{"formula": "InGaZnO4 in the amorphous state", "case": "O atom (bonded to 1 In, 1 Ga and 2 Zn; 3.43 Å from the defect) at an O vacancy holding two H (charge +2; as one H on metal and a hydroxyl; the missing O was bonded to 3 In and 1 Ga; nearest metals In at 2.1 Å, In at 2.2 Å, Ga at 2.3 Å, In at 2.4 Å and Ga at 3.4 Å)", "xc": "HSE06 on r²SCAN geometries", "remark": "such values missed their lab check; a learned potential made the glass", "C_Q(¹⁷O) [MHz]": -2.75}